r2SCAN meta-GGA gives the (203) surface plane of MnFe6Co (P4/mmm) a γ_surf of 2.52 J m-2.
HSE06 hybrid DFT predicts that SrLaAlO4 (I4mm) has a computed minimum direct band gap of 4.77 eV and a computed E_gap with SO coupling of 4.53 eV.
r2SCAN meta-GGA gives ZnIn11N12 (P31m) an enthalpy of formation of -0.03 eV per atom.
r²SCAN+rVV10 predicts that the (11-28) surface of TiSeS (P63mc) has a γ_surf of 0.62 J m-2.
r²SCAN+rVV10 gives In4SbAs3 (P-43m) a shear modulus μ of 26 GPa and a modulus of elasticity of 68 GPa.
r²SCAN+D4 predicts that Y2O2Te (I4/mmm) has a computed E_gap of 1.45 eV.
r²SCAN+rVV10 gives Cu9Mg2InSn4Te16 (P-4) an enthalpy of formation of -0.27 eV per atom.
r2SCAN meta-GGA predicts that K4Li2Ba3Mg3H18 (P-3m1) has an enthalpy of formation of -0.42 eV per atom.
r²SCAN+rVV10 gives Ba7OTe6 (R-3) a density ρ of 5.21 g/cm³, a decomposition energy (negative if stable) of 135 meV per atom and a cohesive energy Ec of 4.47 eV per atom.
DFT (PBEsol) gives Sc3SiB6 (Pmma) a density ρ of 3.55 g/cm³, a decomposition energy (negative if stable) of 56 meV per atom and a density of states at the Fermi level of 0.30 per eV per atom.
r2SCAN meta-GGA predicts that the (001) surface plane of Sr4Zn2O (P4/nmm) (remark: on the SrO side of (001), N next to Sr, H to O) has an EFS(NH3 dissociation, adjacent fragments, r²SCAN) of -0.54 eV.
r2SCAN meta-GGA gives Tl3TaO4 (P63) a magnetization M of 0.00 μ_B/atom.
r2SCAN meta-GGA predicts that the (100) surface of PaO(BO3) (P-1) has a γ_surf of 0.16 J m-2.
HSE06 without dispersion (on r²SCAN+U+rVV10's structures) gives MnSi2O6 (P-1) (scheme: MBD-FI, parts: layers) an exfoliation energy (HSE06, no vdW correction) of -3.1 meV/Å^2.
band alignment (HSE06, as a correction to r²SCAN) gives the (001) surface plane of LuHfTaO6 (P21/c) a HSE06 conduction band offset relative to GaAs of 1.66 eV, an Ev(GaAs) − Ev at the HSE06 level of 3.08 eV and a lower of the electron and hole barriers from GaAs (HSE06, most stable facet) of 1.66 eV.
r²SCAN, against HSE06's band edges gives interstitial Cu in Y3AlO6 (Cmc21) a donor ionisation energy (EC − ED) of 1.36 eV, an acceptor energy level EA measured from the top of the valence band of 4.90 eV and a trap depth of the deepest defect level, relative to the nearest band edge of 1.80 eV.
r2SCAN meta-GGA predicts that CaBe2Ge2-type SmNi2As2 (remark: 4f moments left out) has a magnetization M of 0.00 μ_B/atom.
r2SCAN meta-GGA gives Sc2Hf3Co3Cu2Sn2Sb3 (R3m) a bulk modulus of 126 GPa.
r2SCAN meta-GGA gives the (01-15) surface plane of CdPd7BrF15 (R3) (remark: perhaps lowered by a distortion) a γ_surf of 0.74 J m-2.
r2SCAN meta-GGA gives RuPdSi2 (P21) a shear modulus μ of 87 GPa and a modulus of elasticity of 230 GPa.
DFT (PBEsol) predicts that Mg2Zr3N5 (Immm) has a density ρ of 5.75 g/cm³, a decomposition energy (negative if stable) of 11 meV per atom and a density of states at the Fermi level of 0.13 per eV per atom.
r2SCAN meta-GGA gives Ca2HfTiO6 (P21/c) a shear modulus μ of 105 GPa and a modulus of elasticity of 263 GPa.
r²SCAN+rVV10 gives the (10-14) surface of smithsonite (ZnCO3) (R-3c) a semilocal IP of 7.33 eV and a depth of the conduction band minimum below the vacuum level in semilocal DFT of 2.93 eV.
r²SCAN+rVV10 predicts that RbIn3Mo12Te5S7 (Pm) has a density ρ of 6.27 g/cm³, a decomposition energy (negative if stable) of 52 meV per atom and a cohesive energy Ec of 4.64 eV per atom.